crystal & system & method & remark & result \\
\hline
amorphous SiO$_{2}$ film surface with an areal OH density of 4.1/nm² & reaction O-[C6H12BO2]* + MoCl5 → O-MoCl4* + [C6H12BO2]Cl at a full inhibitor layer of pinacolborane (bound by HBpin + H* → BC6H12O2* + H2; 2.8 per nm²), 1.45 nm² cell & HSE06-D3(BJ)//r²SCAN+rVV10 & not checked against measurements; one patch of a glass that a learned potential made; the reference layer relaxed to a lower form; the slab has a lower form & TS energy relative to separated reactants 1.49 eV; E$_{a}$ from the adsorbed state 2.24 eV; energy of the adsorbed products relative to the separated reactants 0.68 eV; overall reaction energy, separated reactants to separated products 0.37 eV \\
clean (0001) facet of Ru & reaction RuCpEt(CO)2 → Ru(C5H5)Et(CO)* + CO* (RuCpEt(CO)2 = dicarbonyl(cyclopentadienyl)(ethyl)ruthenium) at a full inhibitor layer of acetic acid (bound by AcOH → C2H3O2* + ½ H2; 7.6 per nm²), 1.57 nm² cell & optB88-vdW//r²SCAN+rVV10 & not checked against measurements; a surface atom is drawn up, over an unknown barrier; the top may be a constrained point on the way into the layer & TS energy relative to separated reactants 4.38 eV; change in transition-state energy due to the inhibitor (inhibited − uninhibited, most favorable site on each) 6.94 eV \\
a-Si$_{3}$N$_{4}$ with an areal density of 4.3 per nm² for NH$_{2}$ and 4.3 per nm² for NH & reaction N-H* + RuCp2 → N-Ru(C5H5)* + CpH (RuCp2 = bis(cyclopentadienyl)ruthenium) at a full inhibitor layer of acetylacetone (enol) (bound by Hacac + NH2* → C5H7O2* + NH3; 3.4 per nm²), 1.16 nm² cell & r²SCAN+rVV10 & not checked against measurements; from a constrained structure, not a true saddle; its edge-sharing tetrahedra may be unusually reactive; one patch of a glass that a learned potential made; the slab has a lower form & TS energy relative to separated reactants 5.62 eV; E$_{a}$ from the adsorbed state 6.26 eV; change in transition-state energy due to the inhibitor (inhibited − uninhibited, most favorable site on each) 3.86 eV \\